Calculated properties

crystal  symmetry  system  theory  theoretical band gap [eV]
rhombohedral CaLa2IrO6  R-3  on the lattice of CaLa2CoO6  vdW-DF-cx  0.00
orthorhombic SrNi2Ga2  Fddd  -  HISS  0.00